## LiNbTe2 in P63/mmc, hexagonal, neutral Nb antisite on the Te site, supercell size: 32 atoms, reference: pure elements
MACE-MPA-0 (machine-learned potential) results
ΔEf: 3.6 eV

## TiNb2 in I4/mmm, tetragonal, neutral Ti vacancy, 27-atom supercell, Nb-rich conditions
PBEsol results
ΔEf: 2.5 eV